DFT results

r²SCAN+U predicts that LiNiTe₂O₈ in No. 2 has a volume per atom of 10.7 Å3/atom.
r²SCAN+rVV10 gives the (103) Zr₂Nb₂Pt surface in No. 139 a workfunction of 3.76 eV.
r2SCAN predicts that Sc₈OsV₇O₃₂ in No. 82 has a mass density of 4.69 g/cm^3 and a cohesive energy per atom of 6.38 eV per atom.
HSEsol gives K₈Ag₈Bi₇RhCl₄₀ in No. 2 a theoretical energy band gap of 3.01 eV.
r2SCAN predicts that the (100) Sr₆P₃N surface in No. 14 has a surface energy of 0.68 J/m2.
r²SCAN+U gives SrBi₃Fe₃TiO₁₂ in No. 146 a magnetization M of 0.00 μB per atom.
HSE06 gives HgCdTe2 in R3m a theoretical min. direct gap of 0.59 eV.
PBEsol predicts that the (001) platinum digermanide surface in No. 58 has a workfunction of 4.71 eV.
r²SCAN+rVV10 predicts that CaNi₄Zn in No. 65 has a mass density of 6.88 g/cm^3, a decomposition energy (negative if stable) of 0 meV per atom, a cohesive energy per atom of 4.08 eV per atom and a density of states at the Fermi energy of 0.72 per eV per atom.
band alignment (HSE06, as a correction to r²SCAN+rVV10) predicts that the (110) surface of HgBeSe2 in I-42d has a CBM energy above the H⁺/H₂ level at pH 7 (HSE06) of -0.12 eV, a HSE06 driving force for water oxidation at pH 7 of 0.79 eV and a limiting overpotential available for splitting neutral water on the most stable crystal face at the HSE06 level of -0.12 eV.
RPBE gives the (0001) Sr₂AuP surface in No. 166 (remark: relaxed again to a c axis 7% longer than its try's) an energy of adsorption of CO (GGA-RPBE) of -0.18 eV.
r²SCAN+rVV10 predicts that Nd2TeSe in R3m has a bulk modulus K of 72 GPa.